{"formula": "Fe5Ni7", "sg": "C2/m", "xc": "MEAM (force field)", "lowest optical phonon frequency at Γ (imaginary shown as negative) [cm^-1]": 127.0}
{"formula": "CS2", "sg": "P42/mnm", "xc": "optB88-vdW", "lowest optical phonon frequency at Γ (imaginary shown as negative) [cm^-1]": 56.28}
{"formula": "Co7Pb intermetallic", "sg": "I4/mmm", "xc": "DFT (PBEsol)", "lowest optical phonon frequency at Γ (imaginary shown as negative) [cm^-1]": 85.85}
{"formula": "magnesium chloride MgCl2", "case": "2D slab, biaxially strained in plane by -0.5%", "xc": "WC", "lowest optical phonon frequency at Γ (imaginary shown as negative) [cm^-1]": 157.2}
{"formula": "FeAg2Al3Ga3 intermetallic", "sg": "P-62m", "xc": "MACE-MPA-0 (machine-learned potential)", "lowest optical phonon frequency at Γ (imaginary shown as negative) [cm^-1]": 47.05}
{"formula": "C16H12N8O2", "sg": "P-1", "xc": "r2SCAN+D3(BJ)", "lowest optical phonon frequency at Γ (imaginary shown as negative) [cm^-1]": 54.75}
{"formula": "Ni2Ag3", "sg": "I4/mmm", "xc": "DFT (PBEsol)", "lowest optical phonon frequency at Γ (imaginary shown as negative) [cm^-1]": 85.29}
{"formula": "magnesium gold cobalt carbide MgAu2CoC", "sg": "P4/mmm", "xc": "hybrid DFT (HSE06)", "remark": "doubtful: the run may have ended in a false, metastable or unconverged electronic or spin state", "lowest optical phonon frequency at Γ (imaginary shown as negative) [cm^-1]": -50.50}
{"formula": "iron manganese nickel germanide Fe2MnNiGe8", "sg": "Immm", "xc": "SevenNet-l3i5 (machine-learned potential)", "lowest optical phonon frequency at Γ (imaginary shown as negative) [cm^-1]": -31.43}
{"formula": "CaGeSe2", "sg": "Fd-3m", "xc": "PET-OMat-S (machine-learned potential)", "lowest optical phonon frequency at Γ (imaginary shown as negative) [cm^-1]": 38.95}
{"formula": "TaIr2Co intermetallic", "sg": "Amm2", "xc": "DFT (PBEsol)", "lowest optical phonon frequency at Γ (imaginary shown as negative) [cm^-1]": 101.8}
{"formula": "cesium barium phosphide CsBaP", "sg": "P4/nmm", "xc": "DFT (LDA)", "lowest optical phonon frequency at Γ (imaginary shown as negative) [cm^-1]": 26.66}
{"formula": "MnFe4Pt3Ni4 intermetallic", "sg": "Pmmm", "xc": "MACE-MPA-0 (machine-learned potential)", "lowest optical phonon frequency at Γ (imaginary shown as negative) [cm^-1]": 76.82}
{"formula": "PdGa2Br4Cl2", "sg": "I4/mmm", "xc": "PET-OMAD-S (machine-learned potential)", "lowest optical phonon frequency at Γ (imaginary shown as negative) [cm^-1]": -57.15}
{"formula": "MgZrPd2 intermetallic", "sg": "Cmmm", "xc": "PET-OMAD-S (machine-learned potential)", "lowest optical phonon frequency at Γ (imaginary shown as negative) [cm^-1]": 54.36}
{"formula": "scandium aluminum tantalum oxide ScAlTa2O8", "sg": "P2", "xc": "MACE-MPA-0 (machine-learned potential)", "lowest optical phonon frequency at Γ (imaginary shown as negative) [cm^-1]": 95.25}